Within DFT-PBEsol, Ge(P)[0] in trigonal GeNaP (P3m1) (simulation box of 72 atoms) is found to have a total magnetic moment per cell of 0.946 μB and a largest local magnetic moment (spin contribution) of 0.100 μB.
Within r²SCAN+D3(BJ), P(O) in cubic ordered Mg0.75Zn0.25O (P-43m) (1-in-16 replacement) (remark: doubtful: it includes the strain energy of another functional's geometry) is found to have a ΔE_sub of 7.27 eV.
Within HSE12s, hexagonal GaHf4N2Zn (P-6m2) is found to have a DOS within ~0.4 eV of EF of 0.252 states/eV per atom.
A (100)-oriented surface of orthorhombic MgNiSn2 (Cmmm) (6.9 Å thick) was studied in DFT-HSE06, where its calculated bandgap energy equals 0.00 eV.
Within BEEF-vdW, tetragonal DyGa4Ti2 (I4/mmm) is found to have a total magnetic moment per atom of 0.64 μB/atom.
monoclinic CN2Nb3 (P2_1) was studied in DFT-PBEsol, where its DOS within ~0.4 eV of EF equals 0.343 states/eV per atom.
A (110)-oriented surface of monoclinic C5Ta2Zr4 (C2/m) (9.3 Å thick) was studied in r²SCAN+D3(BJ)-ATM, where its E_surf equals 3.01 J/m^2.
Within DFT-PBEsol, a neutral Al vacancy (site 3 of 4) in Sc3InAl4N8 (Pm) (48-atom cell) is found to have a total magnetic moment per cell of 3 μB and a largest local magnetic moment (spin contribution) of 0.478 μB.
Si substituting for Sb (next to 4 Ga) in Ga3Al2P3Sb2 (R3m) (1 in 8) was studied in DFT-HSE06 (remark: doubtful: it includes the strain energy of another functional's geometry), where its ΔE_sub equals 0.57 eV.
Within HSEsol, a (10-10)-oriented surface of hexagonal GaNiPtSc (P6_3mc) (14.4 Å thick) is found to have a calculated bandgap energy of 0.00 eV.
Within DFT-HSE06, a (11-20)-oriented surface of hexagonal Pd3Pt (P-6m2) (4.1 Å thick) is found to have a workfunction of 4.58 eV.
tetragonal FeTe4Y5 (I4/m) was studied in MACE-MPA-0 (machine-learned potential), where its volume equals 28.4 A^3/atom.
A freestanding sheet of monoclinic Br2NbO (C2) (2L) was studied in r²SCAN+D3(BJ), where its valence band maximum below the vacuum level equals 5.95 eV.
V(Cs)[0] in monoclinic CsGaSe2 (C2) (32-atom supercell, referenced to the pure elements) was studied in DFT-r2SCAN, where its energy of formation equals 3.94 eV.
Within DFT-PBEsol, V(Te)[0] (site 3 of 3) in a sheet of Bi2Te3 (simulation box of 30 atoms) is found to have a valence band maximum below the vacuum level of 4.81 eV.
Si(Mg)[0] (7-fold site) in trigonal La2Mg6Si3 (P31m) (66-atom supercell, referenced to the pure elements) was studied in DFT-HSE06 (remark: doubtful: it includes the strain energy of another functional's geometry), where its energy of formation equals 1.27 eV.